Calculated properties

With r2SCAN meta-GGA, we obtain for amorphous Si0.77B0.23O1.885 (remark: a learned potential made the glass) a static k value of 3.70.
With r2SCAN with HSE06's shift, we obtain for amorphous Ge28Se50Te22 (remark: a learned potential made the glass; this method failed a lab check: Tauc gap, between like materials) a calculated Tauc gap of 1.13 eV.
Calculations on amorphous As43Sb20Se7Te30 with r2SCAN+rVV10 (remark: a learned potential made the glass) yield a density (d) of 5.503 g/cm^3, a Young's modulus of 23.9 GPa, a ⟨CN⟩ of 2.67, an average bond distance of 2.664 Å and a formation energy E_f of 0.0601 eV atom⁻¹.
With r2SCAN+rVV10, we obtain for amorphous ZrOxNy (N/(N+O) = 0.15) (remark: a learned potential made the glass) a density (d) of 5.556 g/cm^3, a Young's modulus of 143 GPa, an avg. CN of cations of 6.38, an average bond distance of 2.143 Å and a formation energy E_f of -3.33 eV atom⁻¹.
Calculations on amorphous SiO2-MgO-Al2O3 (41.6 mol% MgO and 15.6 mol% Al2O3, balance SiO2) with HSE06 hybrid DFT (remark: a learned potential made the glass) yield a calculated band gap including tail states of 5.40 eV.
With a learned potential, we obtain for amorphous Al2O3-Y2O3-SiO2-Sc2O3 (31.2 mol% SiO2, 21.9 mol% Y2O3 and 12.7 mol% Sc2O3, balance Al2O3) a mass per unit volume of 3.605 g/cm^3, a number density of 78.76 atoms/nm³ and a cation coordination number (average) of 5.109.
With r2SCAN+rVV10, we obtain for amorphous SiO2-La2O3-TiO2 (21.2 mol% La2O3 and 18.2 mol% TiO2, balance SiO2) (remark: a learned potential made the glass) a density (d) of 4.204 g/cm^3, a Young's modulus of 83.8 GPa, an avg. CN of cations of 5.40, an average bond distance of 2.103 Å and a formation energy E_f of -3.34 eV atom⁻¹.
With r2SCAN meta-GGA, we obtain for amorphous Ge26Se41S33 (remark: a learned potential made the glass) a static k value of 6.82.
Calculations on amorphous SiO2-K2O-P2O5-Na2O (20 mol% K2O, 8 mol% P2O5 and 5.3 mol% Na2O, balance SiO2) with r2SCAN meta-GGA (remark: a learned potential made the glass) yield a static k value of 5.80.
With r2SCAN meta-GGA, we obtain for amorphous Mo0.7B0.3 (remark: a learned potential made the glass) a density (d) of 9.001 g/cm^3, a ⟨CN⟩ of 11.9, an average bond distance of 2.655 Å and a formation energy E_f of -0.00832 eV atom⁻¹.
With r2SCAN meta-GGA, we obtain for amorphous La0.75Zr0.25OxNy (N/(N+O) = 0.08) (remark: a learned potential made the glass) a static k value of 23.8.
With r2SCAN+rVV10, we obtain for amorphous ZnO-Ga2O3-Al2O3 (16.2 mol% Ga2O3 and 8.8 mol% Al2O3, balance ZnO) (remark: a learned potential made the glass) a density (d) of 5.005 g/cm^3, a Young's modulus of 98.5 GPa, an avg. CN of cations of 4.26, an average bond distance of 1.928 Å and a formation energy E_f of -1.94 eV atom⁻¹.
Calculations on amorphous SiO2-B2O3-P2O5 (21.8 mol% B2O3 and 6.4 mol% P2O5, balance SiO2) with r2SCAN with HSE06's shift (remark: a learned potential made the glass) yield a calculated Tauc gap of 8.25 eV and a refractive index n at λ = 633 nm of 1.445.
Calculations on amorphous MgO-SiO2-B2O3-Al2O3 (36.4 mol% SiO2, 16.4 mol% B2O3 and 4.8 mol% Al2O3, balance MgO) with r2SCAN+rVV10 (remark: a learned potential made the glass) yield a density (d) of 2.584 g/cm^3, a Young's modulus of 78.7 GPa, an avg. CN of cations of 4.08, an average bond distance of 1.762 Å and a formation energy E_f of -2.88 eV atom⁻¹.
With HSE06 hybrid DFT, we obtain for amorphous As44Ge15S41 (remark: a learned potential made the glass) a calculated bandgap without tail states of 2.27 eV.
With r2SCAN+rVV10, we obtain for amorphous B18C65N17 (3.217 g/cc) (remark: a learned potential made the glass) a Young's modulus of 668 GPa, a ⟨CN⟩ of 3.69, an average bond distance of 1.519 Å, a formation energy E_f of 0.283 eV atom⁻¹ and a pressure (p) of 21 GPa.
Calculations on amorphous La2O3-ZrO2 (46.2 mol% ZrO2, balance La2O3) with r2SCAN with HSE06's shift (remark: a learned potential made the glass) yield a calculated Tauc gap of 5.09 eV and a refractive index n at λ = 633 nm of 2.102.
Calculations on amorphous Si0.94B0.06OxNy (N/(N+O) = 0.35) with r2SCAN+rVV10 (remark: a learned potential made the glass) yield a density (d) of 2.476 g/cm^3, a Young's modulus of 116 GPa, an avg. CN of cations of 3.92, an average bond distance of 1.664 Å and a formation energy E_f of -2.15 eV atom⁻¹.
Calculations on amorphous H0.41B0.3C0.15N0.14 (1.856 g/cc) with r2SCAN with HSE06's shift (remark: a learned potential made the glass; this method failed a lab check: refractive index) yield a refractive index n at λ = 633 nm of 2.114.
Calculations on amorphous Al2O3-MgO-SiO2-Y2O3 (28.4 mol% SiO2, 26.7 mol% Al2O3 and 5.3 mol% Y2O3, balance MgO) with r2SCAN meta-GGA (remark: a learned potential made the glass) yield a calculated band gap including tail states of 4.17 eV.
Calculations on amorphous As24Ge22Ga11.5S42.5 with HSE06 hybrid DFT (remark: a learned potential made the glass) yield a calculated bandgap without tail states of 2.09 eV.
Calculations on amorphous Ga0.2Ge0.5S0.3 with r2SCAN+rVV10 (remark: a learned potential made the glass) yield a density (d) of 4.403 g/cm^3, a Young's modulus of 70.7 GPa, a ⟨CN⟩ of 3.58, an average bond distance of 2.412 Å and a formation energy E_f of -0.177 eV atom⁻¹.
With r2SCAN+rVV10, we obtain for amorphous ZrO2-Bi2O3 (32.5 mol% Bi2O3, balance ZrO2) (remark: a learned potential made the glass) a density (d) of 6.931 g/cm^3, a Young's modulus of 76.9 GPa, an avg. CN of cations of 5.72, an average bond distance of 2.192 Å and a formation energy E_f of -2.58 eV atom⁻¹.
With r2SCAN+rVV10, we obtain for amorphous Si0.5Y0.38Al0.12OxNy (N/(N+O) = 0.15) (remark: a learned potential made the glass) a density (d) of 3.782 g/cm^3, a Young's modulus of 110 GPa, an avg. CN of cations of 5.07, an average bond distance of 2.007 Å and a formation energy E_f of -3.04 eV atom⁻¹.